Calculated properties

[rev-vdW-DF2] TS geometry for migration of atomic chlorine into the RhAl(110) surface terminated by both Al and Rh, Cl at 1.3 atoms/nm², between the most stable on-surface site and the most stable site in the 2.15–4.3 Å subsurface region (remark: the saddle leads to a state with a displaced host atom): largest displacement of a host atom = 1.09 Å, strain energy of the host lattice = 4.67 eV
[HSE06 on r2SCAN geometries] a-Ga-Zn-O (cation ratio Ga:Zn = 2:1), Zn atom (bonded to 4 O; 3.58 Å from the defect) at an O vacancy (charge +2; the missing O was bonded to 3 Ga; nearest metals Ga at 2.5 Å, Ga at 3.3 Å, Zn at 3.3 Å, Zn at 3.4 Å and Ga at 3.5 Å) (remark: such values missed their lab check; a learned potential made the glass; includes a lasting rearrangement of the glass): quadrupole coupling C_Q of ⁶⁷Zn = -22.7 MHz
[DFT (r2SCAN)] tetragonal ZrSiO₄ (No. 141), silicon-site vacancy, μ_tot(q = 0) = 2 μB, μ_tot(q = -1) = 1 μB (remark: the same atoms are lower as another defect; such barriers missed their lab check, and real ones can be far lower): Marcus capture barrier (electron capture at charge 0) = 1.37 eV, classical capture barrier from the configuration-coordinate curves (hole capture at charge -1) = 0.09 eV, Marcus capture barrier (hole capture at charge -1) = 0.02 eV
[hybrid DFT (HSE06)] ferroelectric LiTaO₃, silver-on-lithium substitution, atoms exchanged with reservoirs of the pure elements (remark: not checked against measurements): formation energy with Fermi level at valence band top (charge 0) = 4.26 eV